First-principles data

| formula | space group | system | method | result |
|---|---|---|---|---|
| orthorhombic Ca2MgSbBi | No. 36 | - | r2SCAN | V/N 31 Å³/atom |
| NiHgF6 | R-3 | neutral Li interstitial, 32-atom cell | PBEsol | total spin moment ms of the cell 1 Bohr magnetons; maximum atom-resolved spin moment 0.231 Bohr magnetons |